Simulation summary

crystal, space group, case, method, electrical resistivity at 300 K [micro-ohm cm]
AlHfSc2, P4/mmm, -, r²SCAN, 43.9
InMgRhZr, F-43m, -, GGA-PBEsol, 80.8
B2CoNi, Amm2, -, r²SCAN, 15.0
AlCoTi, I4mm, "-1.5% uniaxial strain along [001], other dimensions held", r²SCAN, 49.0
Al2AuNi, P3m1, -, GGA-PBEsol, 13.4
Al5Ni2Ru3, P2/m, -, GGA-PBEsol, 6.7
ordered Zr3Ga0.5Al0.5, P-6m2, -, r²SCAN, 62.6
HfTa2W3, Cmm2, on the lattice of TiTa2W3, r²SCAN, 27.6
LaCuGa6, P4/mmm, -, r²SCAN, 18.5
Pt7Au, Fm-3m, -, GGA-PBEsol, 9.7
HfTiZnGa, I-4m2, -, r²SCAN, 33.2
NiRh2Zn3, P4/mmm, -, GGA-PBEsol, 5.8
CN3Ta3V, P3m1, -, r²SCAN, 32.9
Sc3CuGa5, P-62m, -, r²SCAN, 43.2
PdS2Ta, P-6m2, -, GGA-PBEsol, 69.9
AlIn2Ti3, P4/mmm, -, r²SCAN, 21.9